Crystal; Symmetry; System; Theory; Remark; Result
the gas-phase dissociation Si(nBu)Cl3 → SiCl3 + nBu; -; -; ωB97M-V//ωB97X-D3(BJ); not checked against measurements; bond dissociation energy at 0 K 3.98 eV
reaction Ti(Cp)* + H* → Ti* + CpH* on Al-terminated Al3Ti(110); -; -; r2SCAN+rVV10//rev-vdW-DF2; this method puts whole depositions too far uphill; reaction energy (each species adsorbed separately) 2.37 eV
TiCu2P; I41/amd; r2SCAN structure; hybrid DFT (HSE06); -; "ballistic conductance per area (across the (001) plane) 0.308 ×10¹⁵ S/m²; ballistic conductance per area (across the (100) plane) 0.450 ×10¹⁵ S/m²; ballistic conductance per area (across the (110) plane) 0.484 ×10¹⁵ S/m²; ballistic conductance per area (across the (101) plane) 0.449 ×10¹⁵ S/m²; ballistic conductance per area (across the (111) plane) 0.483 ×10¹⁵ S/m²"
RuH2(PF3)3/Ru(0001); -; -; rev-vdW-DF2; "this method missed its lab check; some starts fell apart, so it may be short-lived"; formation energy (against Ru(s), HF(g), PH3(g) and H2(g)) -8.42 eV
am-InGaZnO4; -; O atom (of those within 4 Å) whose 1s level changes most at an O vacancy holding one H (charge +1); HSE06 on r2SCAN geometries; "such values missed their lab check; a learned potential made the glass; some sites aren't minima in HSE06; some sites include a lasting rearrangement of the glass"; "size of the quadrupole coupling C_Q of ¹⁷O (mean over the 4 sites where it's bonded to 1 In, 1 Ga and 2 Zn) 1.96 MHz; size of the quadrupole coupling C_Q of ¹⁷O (mean over the 3 sites where it's bonded to 1 In and 3 Zn) 2.59 MHz"
CH3CHO adsorbed on Si-terminated IrSi(011) (axes b < a < c); -; -; optB88-vdW//rev-vdW-DF2; the same calculation in rev-vdW-DF2 missed its lab check on binding energies; "harmonic free energy of adsorption at 10 Pa (200 °C) -0.23 eV; harmonic free energy of adsorption at 10 Pa (300 °C) 0.05 eV; harmonic free energy of adsorption at 10 Pa (400 °C) 0.33 eV"
entrance-channel complex of the gas-phase SnCl4 + AlI3 → SnCl3I + AlClI2 exchange reaction; -; singlet spin state; ωB97M-V//ωB97X-D3(BJ); not checked against measurements; enthalpy at 298 K relative to the separated reactants -27.1 kJ/mol
Ta(CH3O)4/Al3Ta(110) (Al-terminated); -; -; rev-vdW-DF2; this method missed its lab check; formation energy (against Ta(s), CH4(g), H2O(g) and H2(g)) -1.11 eV
gaseous 4-NCC6H4NH2; -; name: 4-aminobenzonitrile; ωB97M-V//ωB97X-D3(BJ); -; change in the cation's energy on relaxing from the neutral's geometry -0.26 eV
intermediate in the aqueous cleavage of the Si-N bond of Si(OH)3-NH2 (a cluster model of silicon nitride) by F⁻ with NH4⁺; -; "3 further explicit waters, etchant at 1 mol/L, its parts already together, associative path; at this point: adduct"; ωB97M-V/SMD//B3LYP-D4; -; "Si-N Wiberg bond order (bond to the leaving group) 0.42; intrinsic atomic orbital charge on the central Si 1.90 e; intrinsic atomic orbital charge on the leaving N -0.76 e; Si-F Wiberg bond order (new bond) 0.52"
gas-phase dissociative electron attachment e⁻ + SiF3(acac) → SiF2(acac)⁻ + F; -; acac: acetylacetonato; r2SCAN-D4//ωB97X-D3(BJ); not checked against measurements; thermochemical threshold energy at 0 K 4.72 eV
the gas-phase dissociative electron attachment e⁻ + Mo(NtBu)2Br → Mo(NtBu)2 + Br⁻; -; -; B2GP-PLYP-D3(BJ)//ωB97X-D3(BJ); "not checked against measurements; spin-contaminated; a ground state's spin is unsure"; thermochemical threshold energy at 0 K 1.03 eV